DFT results

amorphous ternary oxide containing indium and zinc in a mole ratio of 1 to 2, O atom (bonded to 1 In and 3 Zn; 3.76 Å from the defect) at an O vacancy (charge 0; the missing O was bonded to 1 In and 3 Zn; nearest metals Zn at 1.7 Å, Zn at 1.8 Å, In at 2.2 Å, Zn at 2.7 Å and In at 3.0 Å) by LAK on r²SCAN geometries (remark: such values missed their lab check; a learned potential made the glass; it may ionize in a larger cell; includes a lasting rearrangement of the glass) → C_Q(¹⁷O) -1.43 MHz